[HSE06@PBE] BN (space group Fmm2): calculated energy gap = 4.61 eV [experimental value: BN (phase not stated): band gap = 6.4 eV (300 K, indirect)]